Calculated properties

With PBEsol (partly with r2SCAN force constants) + T-matrix and Boltzmann transport, we obtain for a Crᵢ center in c-BAs (neutral) (remark: the same calculation in r2SCAN missed its lab check; from a small supercell, whose images affect the defect strongly) a lattice thermal conductivity at 300 K (1e17 defects/cm³) of 1210 W/(m K), a lattice thermal conductivity at 300 K (1e18 defects/cm³) of 941 W/(m K), a lattice thermal conductivity at 300 K (1e19 defects/cm³) of 370 W/(m K), a lattice thermal conductivity at 300 K (1e20 defects/cm³) of 118 W/(m K) and a lattice thermal conductivity at 300 K (1e21 defects/cm³) of 49.7 W/(m K). Calculations on RuO₃(OH)(a) + H(a) → RuO₃(a) + H₂O(a) on CsCl-type RuSi(110) (Ru/Si-terminated) with rev-vdW-DF2 (remark: the saddle is only one stage's, and another may be higher; DFT didn't follow the whole path; a reactant or product has no intact minimum) yield a Ru-O distance in the transition state (breaking bond) of 2.03 Å, a O-H distance in the transition state (forming bond) of 1.43 Å, a magnitude of the transition state's imaginary frequency (rigid slab) of 1088 cm-1, a net Bader charge on the adsorbate in the transition state of -2.06 e and a zero-point correction to the forward barrier of -0.06 eV. Calculations on the reaction Ru(PhEt)(Et-chd·H)* + H2 → RuH(PhEt)(Et-chd·H)* + H* (with that H on an atom that held the fragment) on a-TiO₂ with 4.1 OH groups per nm² after chemisorption of Ru(PhEt)(Et-chd) at a surface O-H site to form O-Ru(PhEt)(Et-chd·H)* (1.46 nm² cell) with optB88-vdW//r2SCAN+rVV10 (remark: not checked against measurements; a lower path may exist; one patch of a glass that a learned potential made; the precursor's own reaction is doubtful) yield an activation barrier (from the adsorbed state) of 1.17 eV and a transition-state energy (relative to the separated reactants) of 1.04 eV. With r2SCAN, we obtain for nitrogen vacancy (V_N) in the vicinity of the Si₃N₄/Si(001) interface (0.1 Å into the Si from interface 1, total charge +2, reaction: H in the N vacancy → the vacancy + H on a nearby anion) (remark: one path at one site in one model; the products have a lower arrangement; only H's modes are counted; not checked against measurements) a zero-point correction to the forward barrier (with hydrogen) of -0.080 eV, a zero-point correction to the forward barrier (with deuterium) of -0.056 eV, a zero-point correction to the reverse barrier (with hydrogen) of -0.186 eV, a zero-point correction to the reverse barrier (with deuterium) of -0.131 eV, a zero-point correction to the reaction energy (with hydrogen) of 0.106 eV and a zero-point correction to the reaction energy (with deuterium) of 0.075 eV. Calculations on TiO₂ (structure type α-PbO₂) with Sn-for-Ti substitution at a level of 4 Sn per 8 f.u. (one quasi-random cell, stress-free) with LDA (remark: the same calculation in r2SCAN+rVV10 missed its lab check; these methods wrongly put other TiO2 phases below rutile; the α-PbO2-type cell's phonons weren't tested) yield an energy relative to the rutile phase of -23.4 meV per formula unit. Calculations on SmAlO₃ perovskite (stress-free, space group Pnma, pseudocubic axes a ≤ b ≤ c) with PBEsol on r2SCAN+rVV10 geometries (remark: not checked against measurements) yield a mean Born effective charge of Sm along a of 3.96 e, a mean Born effective charge of Sm along b of 4.22 e, a mean Born effective charge of Sm along c of 4.22 e, a mean Born effective charge of Al along a of 2.95 e, a mean Born effective charge of Al along b of 2.91 e and a mean Born effective charge of Al along c of 2.91 e. With harmonic transition-state theory on optB88-vdW//rev-vdW-DF2, we obtain for *NH₃ → *NH₂ + *H on Mo(110) predosed with bromine to 3.6 atoms nm⁻² (1.12 nm² cell) (remark: the same calculation in rev-vdW-DF2 missed its lab check on clean surfaces' barriers) a log10 of the forward rate constant in s⁻¹ (200 °C) of 5.8, a log10 of the forward rate constant in s⁻¹ (300 °C) of 6.9, a log10 of the forward rate constant in s⁻¹ (400 °C) of 7.7 and a log10 of the backward rate constant in s⁻¹ (300 °C, per site at unit coverages) of -0.1. With HSE06, we obtain for a B_{Ga} center in β-Ga₂O₃ (on the 4i site with 4 O neighbours at a mean 1.85 Å) a distance from the B atom to its nearest neighbour, O (charge +2) of 1.41 Å, a displacement of the B atom from the lattice site (charge +2) of 0.41 Å, a distance from the B atom to its nearest neighbour, O (charge +1) of 1.40 Å, a displacement of the B atom from the lattice site (charge +1) of 0.57 Å, a distance from the B atom to its nearest neighbour, O (charge 0) of 1.39 Å and a displacement of the B atom from the lattice site (charge 0) of 0.55 Å. Calculations on the reaction SiBr3Cl* → SiBr2Cl* + Br* on Si-terminated C49-TiSi2(021) (axes a < c < b) with harmonic transition-state theory on RPBE//rev-vdW-DF2 (remark: DFT didn't follow the whole path) yield a log10 of the backward rate constant in s⁻¹ (300 °C, per site at unit coverages) of -2.1 and a log10 of the reaction probability per collision from the gas (300 °C) of -14.5. Calculations on a substrate-free ZrO₂ film 6 cation layers thick, cut parallel to the (010) plane of the non-polar Pbcn crystal (indexed on a 5.0 × 5.6 × 5.2 Å cell, bare) with HSE06 on r2SCAN+rVV10 geometries (remark: not checked against measurements) yield an energy of the crystal that it was cut from relative to the bulk monoclinic (P21/c) phase of 112.1 meV per cation. Calculations on Mo(CO)6 adsorbed on a full inhibitor layer of methanethiol (bound by MeSH + OH* → CH3S* + H2O; 4.5 per nm²), less one molecule per cell, on amorphous Al₂O₃ film surface with an areal OH density of 7.2/nm² (1.11 nm² cell, gas at 10 Pa) with transition-state theory on optB88-vdW//r2SCAN+rVV10 (remark: not checked against measurements; one patch of a glass that a learned potential made; the slab has a lower form; with estimated vibrations) yield a log10 of the equilibrium fractional coverage by the intact molecule, ignoring reactions (250 °C) of -5.3. With B2GP-PLYP-D3(BJ)//ωB97X-D3(BJ), we obtain for the gas-phase dissociative electron attachment e⁻ + SiBr(OMe) → SiBr + OCH3⁻ (remark: not checked against measurements) a thermochemical threshold energy at 0 K of 3.25 eV. Calculations on a Ru_{Al} center in AlN with HSE06 (remark: less sure for a partly filled d or f shell; the host's gap may be too narrow) yield a transition level above valence band (-1/-2) of 4.33 eV and a transition level below conduction band (-1/-2) of 1.26 eV. With r2SCAN, we obtain for a substitutional nitrogen impurity (N_O) in an amorphous oxide of Ga and Zn in the atomic ratio 1:2 (charge 0, with N bonded to Zn at 1.89 Å, Zn at 1.90 Å, Zn at 1.91 Å, Zn at 2.30 Å) (remark: a learned potential made the glass) a Bader charge of that N of -1.19 e. With scalar-relativistic MP2, we obtain for an isolated pair of neutral He and Zn atoms (lowest electronic state found, spin-unrestricted) (remark: unlike r2SCAN's) a net number of unpaired spins (0.5 Å apart) of 0.00. Calculations on the Al adatom on an Os₂Al₃-type Ru₂Al₃(001) surface whose outermost layer is aluminum (ideal cut, lowest-energy termination) with r2SCAN (remark: this method missed its lab check on pure metals' adatoms; uses lower magnetic states in which it wasn't relaxed) yield a migration barrier of 0.25 eV and an activation energy of diffusion, formation plus migration (stoichiometric crystal at 300 °C) of 2.32 eV. Calculations on HfSb [P2₁3, cubic] (r2SCAN structure) with r2SCAN+SOC + Boltzmann transport with a constant mean free path (remark: the same calculation in r2SCAN missed its lab check; the mean Hall coefficient's sign depends on the scattering that is assumed) yield an ordinary weak-field Hall coefficient at 295 K (negative if electron-like) of 0.668 ×10⁻¹⁰ m³/C. With transition-state theory on r2SCAN+rVV10, we obtain for the reaction RuCp2 → C10H9Ru* + H* (by C-H scission, on the surface's metal atoms; RuCp2 = bis(cyclopentadienyl)ruthenium) at a full inhibitor layer of butanal (bound by butanal → C4H7O* + ½ H2; 5.6 per nm²) on bare TiN(100) (1.78 nm² cell, gas at 10 Pa) (remark: not checked against measurements; from a constrained structure, not a true saddle; with estimated vibrations) a log10 of the prefactor of the reaction from the adsorbed state in s⁻¹ (250 °C) of 12.8 and a log10 of the rate constant of the reaction from the adsorbed state in s⁻¹ (250 °C) of -40.9. Calculations on an interstitial Na atom in organosilicate glass (SiCOH) with one methyl per three Si atoms (charge 0, mean over cells' lowest sites) with PBEsol on r2SCAN geometries (remark: not checked against measurements; the glass is a bond-switching model) yield a solution energy (against bulk Na) of 0.86 eV and a solution energy (against a free Na atom) of -0.29 eV. With HSE06 on r2SCAN geometries, we obtain for an O atom (neighbours Ga at 1.83 Å (which has 4 O), Ga at 1.87 Å (4 O), Zn at 2.01 Å (4 O); H at 2.13 Å; 2.13 Å from the defect) at interstitial H (charge 0; as H on metal; nearest metals Zn at 1.9 Å, Ga at 1.9 Å, Ga at 2.2 Å, Ga at 2.9 Å and Zn at 2.9 Å) in a-GaZnO (Ga:Zn = 5:1) (remark: a learned potential made the glass; this form is never the stable one in HSE06) an isotropic ¹⁷O hyperfine coupling of -43.9 MHz, a principal ¹⁷O hyperfine value (smallest in size) of -24.3 MHz, a principal ¹⁷O hyperfine value (middle in size) of -24.5 MHz and a principal ¹⁷O hyperfine value (largest in size) of -83.0 MHz. Calculations on formation of NH₂* and HBr* from NH₃* and Br* on Al-terminated γ-TiAl(110) with rev-vdW-DF2 (remark: not checked against measurements) yield a reaction energy (each species adsorbed separately) of 1.02 eV. With rev-vdW-DF2, we obtain for the decomposition of adsorbed SiH₂I₂ to adsorbed SiH₂I and adsorbed I on silicon-terminated tetragonal MoSi₂(112) with 16.9 extra silicon atoms preadsorbed per square nanometer (1.24 nm² cell) (remark: this method missed its lab check on clean surfaces' barriers; the layer has a lower arrangement that the search missed; the surface itself rearranges; counts from the reactant's rearranged layer) an energy of the transition state relative to the gas-phase reactant of -0.49 eV and an energy of the transition state less that on the clean surface, both relative to the gas of -0.03 eV. With r2SCAN, we obtain for an In_{Ga}-V_{N} pair in GaN (net spin 0 μB at charge +1 and 1 μB at charge 0) (remark: one charge would lose its carrier to a band; such values missed their lab check) a relaxation energy (charge +1, from the geometry of charge 0) of 0.64 eV, a Huang Rhys factor (charge +1, from the geometry of charge 0) of 22, an effective phonon energy (charge +1, along the +1/0 configuration coordinate) of 25 meV, an effective phonon energy (charge 0, along the +1/0 configuration coordinate) of 25 meV and an emission width at 0 K (hole capture at charge 0) of 0.38 eV. With r2SCAN, we obtain for a Ga atom (neighbours O at 1.82, 1.83 and 1.86 Å; nearest metal Ga at 3.03 Å; 1.84 Å from the defect) with the most spin in its sphere at an O vacancy (charge +1; the missing O was bonded to 1 In and 2 Ga; nearest metals Ga at 1.8 Å, In at 1.9 Å, Ga at 2.8 Å, Ga at 3.2 Å and Ga at 3.6 Å) in amorphous oxide with a metal composition of In:Ga:Zn = 2:3:1 (remark: not checked against measurements; a learned potential made the glass; this method's Ga and In couplings were 30 to 70% too small in two measured radicals; the isotropic part lacks core polarization; this form is never the stable one in HSE06) an isotropic ⁶⁹Ga hyperfine coupling of 1088 MHz, a principal ⁶⁹Ga hyperfine value (smallest in size) of 1031 MHz, a principal ⁶⁹Ga hyperfine value (middle in size) of 1033 MHz and a principal ⁶⁹Ga hyperfine value (largest in size) of 1200 MHz.